## C7H13EuN2O12 (P-1, triclinic)
r²SCAN+rVV10 results
other spins edge below the valence band top: 0.09 eV
other spins edge above the conduction band bottom: 2.39 eV

## Ca1 K2 Np1 Se4 (P2/m, monoclinic)
r²SCAN+rVV10 results
other spins edge below the valence band top: 0.33 eV
other spins edge above the conduction band bottom: 0.85 eV

## Bi6AtO12 (R-3)
r²SCAN+rVV10 results
other spins edge below the valence band top: 0.30 eV
other spins edge above the conduction band bottom: 2.51 eV

## Rb2 Se8 U3 (C2/m, monoclinic)
r²SCAN+rVV10 results
other spins edge below the valence band top: 0.77 eV
other spins edge above the conduction band bottom: 0.34 eV

## F6 H1 K1 Rh1 (P1, triclinic)
r²SCAN results
other spins edge below the valence band top: 0.29 eV
other spins edge above the conduction band bottom: 1.73 eV

## F5 O1 V2 (Pc, monoclinic)
r²SCAN+U results
other spins edge below the valence band top: 2.78 eV
other spins edge above the conduction band bottom: 1.11 eV

## RbCaTiF6 (Imma)
r²SCAN+U results
other spins edge below the valence band top: 3.99 eV
other spins edge above the conduction band bottom: 0.59 eV

## potassium ferrate(V) (Pnma, orthorhombic)
r²SCAN+U results
other spins edge below the valence band top: 1.19 eV
other spins edge above the conduction band bottom: 1.22 eV

## Br5 K2 Pu1 (Pnma, orthorhombic)
r²SCAN+U results
other spins edge below the valence band top: 0.71 eV
other spins edge above the conduction band bottom: 1.66 eV

## alpha-VO(TeO3) (P21/c)
r²SCAN+U results
other spins edge below the valence band top: 1.24 eV
other spins edge above the conduction band bottom: 0.65 eV

## europium(III) vanadate (I4_1/a, tetragonal)
r²SCAN results
other spins edge below the valence band top: 0.16 eV
other spins edge above the conduction band bottom: 2.78 eV

## spinel cobalt ferrite (Fd-3m, cubic)
r²SCAN+U results
other spins edge below the valence band top: 0.84 eV
other spins edge above the conduction band bottom: 2.23 eV

## Ca3 Mn5 O24 Sr5 Ti3 (P1, triclinic)
r²SCAN+U results
other spins edge below the valence band top: 0.02 eV
other spins edge above the conduction band bottom: 0.00 eV

## Co2 F6 Na1 (C2/m, monoclinic)
r²SCAN+U results
other spins edge below the valence band top: 1.30 eV
other spins edge above the conduction band bottom: 4.74 eV

## Co1 O12 P4 (P-1, triclinic)
r²SCAN+U results
other spins edge below the valence band top: 0.02 eV
other spins edge above the conduction band bottom: 0.18 eV

## B1 Ce1 Mo1 O6 (P2_1/c, monoclinic)
r²SCAN+U results
other spins edge below the valence band top: 2.55 eV
other spins edge above the conduction band bottom: 0.04 eV

## Np1 P4 S12 (I4_1/a, tetragonal)
r²SCAN results
other spins edge below the valence band top: 0.07 eV
other spins edge above the conduction band bottom: 0.97 eV

## Br6 Hg1 Tl2 U1 (P1, triclinic)
r²SCAN+U results
other spins edge below the valence band top: 0.24 eV
other spins edge above the conduction band bottom: 0.97 eV

## Gd1 O6 Ra2 Sb1 (Fm-3m, cubic)
r²SCAN results
other spins edge below the valence band top: 0.00 eV
other spins edge above the conduction band bottom: 0.19 eV

## C2 Ca1 O6 V1 (R-3, rhombohedral)
r²SCAN+U results
other spins edge below the valence band top: 2.93 eV
other spins edge above the conduction band bottom: 0.20 eV

## Np1 O7 Pa2 (R-3m, rhombohedral)
r²SCAN results
other spins edge below the valence band top: 1.33 eV
other spins edge above the conduction band bottom: 0.77 eV

## Eu1 Hf1 O7 Si2 (C2, monoclinic)
r²SCAN results
other spins edge below the valence band top: 4.78 eV
other spins edge above the conduction band bottom: 0.19 eV

## C12H10CuN12 (P-1, triclinic)
r²SCAN+rVV10 results
other spins edge below the valence band top: 0.04 eV
other spins edge above the conduction band bottom: 1.67 eV

## hureaulite (Mn5(HPO4)2(PO4)2·4H2O)
r²SCAN+U results
other spins edge below the valence band top: 0.36 eV
other spins edge above the conduction band bottom: 0.11 eV

## Gd1 La3 O14 Zr4 (R-3m, rhombohedral)
r²SCAN results
other spins edge below the valence band top: 0.04 eV
other spins edge above the conduction band bottom: 0.04 eV

## KLiPa2S5 (I4/mcm)
r²SCAN results
other spins edge below the valence band top: 1.60 eV
other spins edge above the conduction band bottom: 0.03 eV

## Cr2 Mo1 O6 Y1 (R3, rhombohedral)
r²SCAN+U results
other spins edge below the valence band top: 0.42 eV
other spins edge above the conduction band bottom: 0.95 eV

## TlEu(CO3)2 (C2/c)
r²SCAN results
other spins edge below the valence band top: 0.20 eV
other spins edge above the conduction band bottom: 4.06 eV

## Fe1 Rb4 S4 (P4_2/nmc, tetragonal)
r²SCAN+rVV10 results
other spins edge below the valence band top: 0.35 eV
other spins edge above the conduction band bottom: 1.14 eV

## KSrNpCl6 (P-31c)
r²SCAN+U results
other spins edge below the valence band top: 2.20 eV
other spins edge above the conduction band bottom: 0.84 eV

## Bi1 Ce1 Li2 S4 (P2/m, monoclinic)
r²SCAN results
other spins edge below the valence band top: 1.42 eV
other spins edge above the conduction band bottom: 0.01 eV

## C18H14MnN8O4 (P-1, triclinic)
r²SCAN+rVV10 results
other spins edge below the valence band top: 0.80 eV
other spins edge above the conduction band bottom: 0.24 eV